formula, case, method, remark, result
amorphous In-Ga-Zn-O (In:Ga:Zn = 1:1:2), "O atom (neighbours Ga at 1.92 Å (which has 4 O), Ga at 1.99 Å (4 O), In at 2.10 Å (5 O), Zn at 2.32 Å (4 O); 3.8 Å from the defect) at an O vacancy (charge +2; the missing O was bonded to 2 Ga and 1 Zn; nearest metals Zn at 1.9 Å, Ga at 2.2 Å, Zn at 2.5 Å, Zn at 2.6 Å and Ga at 2.9 Å)", r²SCAN, "not checked against measurements; a learned potential made the glass; includes a lasting rearrangement of the glass; without the cell's charged background, about 0.2 eV higher per unit of positive charge; with the core hole its sign may differ", initial-state O 1s binding energy relative to the average for oxygen in the defect-free film 1.04 eV; initial-state oxygen 1s core-electron binding energy minus that of the same atom without the defect 1.35 eV
a-InGaZnO4, "O atom (bonded to 2 Ga and 1 Zn; 2.59 Å from the defect) at interstitial H (charge -1; as H on metal; nearest metals In at 1.9 Å, In at 2.2 Å, Ga at 2.6 Å, Ga at 2.6 Å and Zn at 2.8 Å)", r²SCAN, "not checked against measurements; a learned potential made the glass; usually not the lowest form at this charge; without the cell's charged background, about 0.2 eV higher per unit of positive charge; with the core hole its sign may differ", initial-state O 1s binding energy relative to the average for oxygen in the defect-free film 0.34 eV; initial-state oxygen 1s core-electron binding energy minus that of the same atom without the defect -0.13 eV
amorphous In-Ga-Zn-O (In:Ga:Zn = 3:1:1), "O atom (neighbours In at 2.11 Å (which has 6 O), In at 2.13 Å (6 O), In at 2.19 Å (6 O), In at 2.37 Å (6 O)), sample 3, generated by quenching, no defect introduced", r²SCAN, not checked against measurements; a learned potential made the glass, initial-state O 1s binding energy relative to the average for oxygen in the defect-free film -0.12 eV
a-In-Ga-O (cation ratio In:Ga = 1:1), "O atom (bonded to 2 In and 1 Ga; 2.69 Å from the defect) at interstitial H (charge -1; as H on metal; nearest metals Ga at 1.5 Å, In at 1.9 Å, In at 3.1 Å, Ga at 3.2 Å and Ga at 3.2 Å)", r²SCAN, "not checked against measurements; a learned potential made the glass; usually not the lowest form at this charge; without the cell's charged background, about 0.2 eV higher per unit of positive charge; with the core hole its sign may differ", initial-state O 1s binding energy relative to the average for oxygen in the defect-free film -0.66 eV; initial-state oxygen 1s core-electron binding energy minus that of the same atom without the defect -0.21 eV
amorphous In-Zn oxide (In:Zn = 1:1), "O atom (bonded to 4 In; 2.57 Å from the defect) at an O vacancy holding one H (charge +1; as H on metal; the missing O was bonded to 3 In and 1 Zn; nearest metals Zn at 2.0 Å, In at 2.2 Å, In at 2.2 Å, In at 2.7 Å and Zn at 3.3 Å)", r²SCAN, "not checked against measurements; a learned potential made the glass; without the cell's charged background, about 0.2 eV higher per unit of positive charge; with the core hole its sign may differ", initial-state O 1s binding energy relative to the average for oxygen in the defect-free film 0.60 eV; initial-state oxygen 1s core-electron binding energy minus that of the same atom without the defect 0.26 eV
amorphous In-Ga-Zn-O (In:Ga:Zn = 5:1:3), "O atom (bonded to 3 In and 1 Zn; 3.58 Å from the defect) at an O vacancy holding two H (charge 0; as two H on metals; the missing O was bonded to 2 In and 1 Zn; nearest metals In at 2.1 Å, In at 2.1 Å, Zn at 2.2 Å, In at 3.2 Å and Zn at 3.2 Å)", r²SCAN, not checked against measurements; a learned potential made the glass; with the core hole its sign may differ, initial-state O 1s binding energy relative to the average for oxygen in the defect-free film -0.08 eV; initial-state oxygen 1s core-electron binding energy minus that of the same atom without the defect -0.17 eV
amorphous In-Ga-Zn-O (In:Ga:Zn = 1:4:1), "O atom (bonded to 3 Ga; 3.96 Å from the defect) at an O vacancy (charge 0; the missing O was bonded to 1 In and 2 Ga; nearest metals Ga at 1.3 Å, Ga at 1.7 Å, In at 2.5 Å, Ga at 3.1 Å and Ga at 3.4 Å)", r²SCAN, not checked against measurements; a learned potential made the glass; with the core hole its sign may differ, initial-state O 1s binding energy relative to the average for oxygen in the defect-free film -0.41 eV; initial-state oxygen 1s core-electron binding energy minus that of the same atom without the defect -0.07 eV
amorphous In-Ga-Zn-O (In:Ga:Zn = 3:2:1), "O atom (bonded to 1 In, 2 Ga and 1 Zn; 2.80 Å from the defect) at an O vacancy holding one H (charge -1; as H on metal; the missing O was bonded to 2 In, 1 Ga and 1 Zn; nearest metals Ga at 2.1 Å, In at 2.1 Å, Zn at 2.4 Å, In at 2.5 Å and In at 3.6 Å)", r²SCAN, "not checked against measurements; a learned potential made the glass; metals trap two of the electrons, and in HSE06 such forms are almost never as stable as charge +1; includes a lasting rearrangement of the glass; without the cell's charged background, about 0.2 eV higher per unit of positive charge; with the core hole its sign may differ", initial-state O 1s binding energy relative to the average for oxygen in the defect-free film 1.21 eV; initial-state oxygen 1s core-electron binding energy minus that of the same atom without the defect 0.09 eV
amorphous In-Ga-Zn-O (In:Ga:Zn = 2:1:2), "O atom (bonded to 2 In and 2 Zn; 2.94 Å from the defect) at an O vacancy holding one H (charge -1; as H on metal; the missing O was bonded to 3 In and 1 Ga; nearest metals Ga at 1.6 Å, In at 2.2 Å, In at 2.4 Å, In at 2.5 Å and Ga at 3.4 Å)", r²SCAN, "not checked against measurements; a learned potential made the glass; the structure isn't a minimum in HSE06; it may ionize in a larger cell; metals trap two of the electrons, and in HSE06 such forms are almost never as stable as charge +1; without the cell's charged background, about 0.2 eV higher per unit of positive charge; with the core hole its sign may differ", initial-state O 1s binding energy relative to the average for oxygen in the defect-free film 0.16 eV; initial-state oxygen 1s core-electron binding energy minus that of the same atom without the defect 0.00 eV
amorphous In-Ga-Zn-O (In:Ga:Zn = 1:3:6), "O atom (bonded to 1 Ga and 3 Zn; 2.78 Å from the defect) at interstitial H (charge -1; as a hydroxyl; nearest metals Zn at 2.5 Å, Zn at 2.5 Å, Zn at 2.6 Å, Zn at 2.8 Å and Zn at 3.0 Å)", r²SCAN, "not checked against measurements; a learned potential made the glass; it may ionize in a larger cell; metals trap two of the electrons, and in HSE06 such forms are almost never as stable as charge +1; without the cell's charged background, about 0.2 eV higher per unit of positive charge; with the core hole its sign may differ", initial-state O 1s binding energy relative to the average for oxygen in the defect-free film 0.02 eV; initial-state oxygen 1s core-electron binding energy minus that of the same atom without the defect 0.01 eV
amorphous In-Ga-Zn-O (In:Ga:Zn = 2:2:1), "O atom (bonded to 3 In and 1 Ga; to 2 In and 1 Ga without the defect; 3.49 Å from the defect) at interstitial H (charge +1; as a hydroxyl; nearest metals Zn at 2.3 Å, In at 2.5 Å, Zn at 2.6 Å, In at 2.6 Å and In at 2.8 Å)", r²SCAN, "not checked against measurements; a learned potential made the glass; without the cell's charged background, about 0.2 eV higher per unit of positive charge; with the core hole its sign may differ", initial-state O 1s binding energy relative to the average for oxygen in the defect-free film 0.28 eV; initial-state oxygen 1s core-electron binding energy minus that of the same atom without the defect 0.65 eV
amorphous In-Ga-Zn-O (In:Ga:Zn = 5:1:6), "O atom (bonded to 2 In and 2 Zn; 2.83 Å from the defect) at interstitial H (charge -1; as a hydroxyl; nearest metals Zn at 2.4 Å, Zn at 2.5 Å, In at 2.6 Å, In at 2.6 Å and In at 3.1 Å)", r²SCAN, "not checked against measurements; a learned potential made the glass; it may ionize in a larger cell; metals trap two of the electrons, and in HSE06 such forms are almost never as stable as charge +1; includes a lasting rearrangement of the glass; without the cell's charged background, about 0.2 eV higher per unit of positive charge; with the core hole its sign may differ", initial-state O 1s binding energy relative to the average for oxygen in the defect-free film -0.30 eV; initial-state oxygen 1s core-electron binding energy minus that of the same atom without the defect -0.14 eV
amorphous In-Ga-Zn-O (In:Ga:Zn = 4:1:1), "O atom (bonded to 3 In and 1 Ga; 2.48 Å from the defect) at an O vacancy holding two H (charge +2; as one H on metal and a hydroxyl; the missing O was bonded to 4 In; nearest metals In at 2.1 Å, In at 2.2 Å, In at 2.3 Å, In at 2.7 Å and In at 3.6 Å)", r²SCAN, "not checked against measurements; a learned potential made the glass; includes a lasting rearrangement of the glass; without the cell's charged background, about 0.2 eV higher per unit of positive charge; with the core hole its sign may differ", initial-state O 1s binding energy relative to the average for oxygen in the defect-free film 0.51 eV; initial-state oxygen 1s core-electron binding energy minus that of the same atom without the defect 0.34 eV
a-Ga2O3, "O atom (bonded to 4 Ga; to 3 Ga without the defect; 3.98 Å from the defect) at an O vacancy (charge +2; the missing O was bonded to 3 Ga; nearest metals Ga at 2.0 Å, Ga at 2.1 Å, Ga at 2.7 Å, Ga at 3.0 Å and Ga at 3.0 Å)", r²SCAN, "not checked against measurements; a learned potential made the glass; without the cell's charged background, about 0.2 eV higher per unit of positive charge; with the core hole its sign may differ", initial-state O 1s binding energy relative to the average for oxygen in the defect-free film 0.57 eV; initial-state oxygen 1s core-electron binding energy minus that of the same atom without the defect 0.67 eV
amorphous In-Ga-Zn-O (In:Ga:Zn = 1:1:4), "O atom (neighbours Ga at 1.92 Å (which has 4 O), Ga at 1.98 Å (4 O), Zn at 2.06 Å (4 O), Zn at 2.09 Å (4 O); 1.46 Å from the defect) at an O vacancy (charge +2; the missing O was bonded to 1 In, 1 Ga and 2 Zn; nearest metals Zn at 1.7 Å, Zn at 2.1 Å, Ga at 2.3 Å, In at 2.7 Å and Zn at 3.1 Å)", r²SCAN, "not checked against measurements; a learned potential made the glass; without the cell's charged background, about 0.2 eV higher per unit of positive charge; with the core hole its sign may differ", initial-state O 1s binding energy relative to the average for oxygen in the defect-free film 1.26 eV; initial-state oxygen 1s core-electron binding energy minus that of the same atom without the defect 1.30 eV
a-In-Zn-O (cation ratio In:Zn = 2:1), "O atom (bonded to 3 In and 1 Zn; 3.63 Å from the defect) at interstitial H (charge -1; as a hydroxyl; nearest metals Zn at 2.2 Å, In at 2.6 Å, Zn at 2.9 Å, In at 3.1 Å and In at 3.1 Å)", r²SCAN, "not checked against measurements; a learned potential made the glass; the structure isn't a minimum in HSE06; it may ionize in a larger cell; metals trap two of the electrons, and in HSE06 such forms are almost never as stable as charge +1; includes a lasting rearrangement of the glass; without the cell's charged background, about 0.2 eV higher per unit of positive charge; with the core hole its sign may differ", initial-state O 1s binding energy relative to the average for oxygen in the defect-free film 0.38 eV; initial-state oxygen 1s core-electron binding energy minus that of the same atom without the defect 0.04 eV
amorphous In-Ga-Zn-O (In:Ga:Zn = 2:1:1), "O atom (neighbours Ga at 1.84 Å (which has 4 O), In at 2.10 Å (4 O), In at 2.20 Å (5 O); 2.59 Å from the defect) at an O vacancy holding one H (charge -1; as H on metal; the missing O was bonded to 2 In and 2 Zn; nearest metals Zn at 1.5 Å, Zn at 2.1 Å, In at 2.5 Å, In at 2.5 Å and In at 2.9 Å)", r²SCAN, "not checked against measurements; a learned potential made the glass; it may ionize in a larger cell; metals trap two of the electrons, and in HSE06 such forms are almost never as stable as charge +1; includes a lasting rearrangement of the glass; without the cell's charged background, about 0.2 eV higher per unit of positive charge; with the core hole its sign may differ", initial-state O 1s binding energy relative to the average for oxygen in the defect-free film 0.48 eV; initial-state oxygen 1s core-electron binding energy minus that of the same atom without the defect 0.48 eV
amorphous In-Ga-Zn oxide (In:Ga:Zn = 1:3:2), "O atom (bonded to 1 In and 2 Ga; 3.97 Å from the defect) at interstitial H (charge +1; as a hydroxyl; nearest metals Ga at 2.4 Å, Zn at 2.6 Å, In at 2.6 Å, Ga at 2.7 Å and Zn at 2.9 Å)", r²SCAN, "not checked against measurements; a learned potential made the glass; without the cell's charged background, about 0.2 eV higher per unit of positive charge; with the core hole its sign may differ", initial-state O 1s binding energy relative to the average for oxygen in the defect-free film 0.28 eV; initial-state oxygen 1s core-electron binding energy minus that of the same atom without the defect 0.05 eV
amorphous In-Ga-Zn-O (In:Ga:Zn = 4:2:3), "O atom (of a hydroxyl; neighbours Zn at 1.94 Å (which has 4 O), In at 2.15 Å (5 O); H at 0.971 Å; 0.97 Å from the defect) at an O vacancy holding two H (charge +2; as one H on metal and a hydroxyl; the missing O was bonded to 1 In, 1 Ga and 2 Zn; nearest metals Ga at 1.8 Å, Zn at 2.1 Å, In at 2.5 Å, Zn at 2.9 Å and Zn at 3.5 Å)", r²SCAN, "not checked against measurements; a learned potential made the glass; without the cell's charged background, about 0.2 eV higher per unit of positive charge; with the core hole its sign may differ", initial-state O 1s binding energy relative to the average for oxygen in the defect-free film 1.36 eV; initial-state oxygen 1s core-electron binding energy minus that of the same atom without the defect 1.65 eV
amorphous In-Zn oxide (In:Zn = 1:3), "O atom (bonded to 3 In and 1 Zn; 3.44 Å from the defect) at an O vacancy holding one H (charge -1; as H on metal; the missing O was bonded to 3 In and 1 Zn; nearest metals In at 1.7 Å, Zn at 2.0 Å, Zn at 2.2 Å, Zn at 2.7 Å and Zn at 3.0 Å)", r²SCAN, "not checked against measurements; a learned potential made the glass; it may ionize in a larger cell; metals trap two of the electrons, and in HSE06 such forms are almost never as stable as charge +1; without the cell's charged background, about 0.2 eV higher per unit of positive charge; with the core hole its sign may differ", initial-state O 1s binding energy relative to the average for oxygen in the defect-free film -0.19 eV; initial-state oxygen 1s core-electron binding energy minus that of the same atom without the defect -0.10 eV
amorphous In-Ga-Zn-O (In:Ga:Zn = 2:1:3), "O atom (bonded to 2 In and 2 Zn; to 1 In and 3 Zn without the defect; 3.04 Å from the defect) at an O vacancy holding one H (charge +1; as H on metal; the missing O was bonded to 1 In and 2 Zn; nearest metals Zn at 2.0 Å, Zn at 2.2 Å, In at 2.5 Å, Zn at 3.0 Å and In at 3.1 Å)", r²SCAN, "not checked against measurements; a learned potential made the glass; without the cell's charged background, about 0.2 eV higher per unit of positive charge; with the core hole its sign may differ", initial-state O 1s binding energy relative to the average for oxygen in the defect-free film -0.74 eV; initial-state oxygen 1s core-electron binding energy minus that of the same atom without the defect 0.28 eV
amorphous In-Ga-Zn-O (In:Ga:Zn = 10:1:1), "O atom (bonded to 4 In; 3.00 Å from the defect) at interstitial H (charge +1; as a hydroxyl; nearest metals In at 2.6 Å, In at 2.7 Å, In at 2.7 Å, Ga at 2.9 Å and In at 3.0 Å)", r²SCAN, "not checked against measurements; a learned potential made the glass; without the cell's charged background, about 0.2 eV higher per unit of positive charge; with the core hole its sign may differ", initial-state O 1s binding energy relative to the average for oxygen in the defect-free film 0.21 eV; initial-state oxygen 1s core-electron binding energy minus that of the same atom without the defect 0.12 eV
amorphous In2O3, "O atom (bonded to 3 In; 3.39 Å from the defect) at interstitial H (charge -1; as a hydroxyl; nearest metals In at 2.2 Å, In at 2.4 Å, In at 2.5 Å, In at 3.0 Å and In at 3.4 Å)", r²SCAN, "not checked against measurements; a learned potential made the glass; it may ionize in a larger cell; metals trap two of the electrons, and in HSE06 such forms are almost never as stable as charge +1; without the cell's charged background, about 0.2 eV higher per unit of positive charge; with the core hole its sign may differ", initial-state O 1s binding energy relative to the average for oxygen in the defect-free film -0.29 eV; initial-state oxygen 1s core-electron binding energy minus that of the same atom without the defect 0.20 eV
amorphous Ga-Zn oxide (Ga:Zn = 5:1), "O atom (bonded to 3 Ga and 1 Zn; to 2 Ga and 1 Zn without the defect; 3.55 Å from the defect) at interstitial H (charge -1; as a hydroxyl; nearest metals Ga at 2.3 Å, Ga at 2.4 Å, Ga at 2.4 Å, Ga at 2.9 Å and Ga at 3.0 Å)", r²SCAN, "not checked against measurements; a learned potential made the glass; metals trap two of the electrons, and in HSE06 such forms are almost never as stable as charge +1; without the cell's charged background, about 0.2 eV higher per unit of positive charge; with the core hole its sign may differ", initial-state O 1s binding energy relative to the average for oxygen in the defect-free film 0.29 eV; initial-state oxygen 1s core-electron binding energy minus that of the same atom without the defect 0.48 eV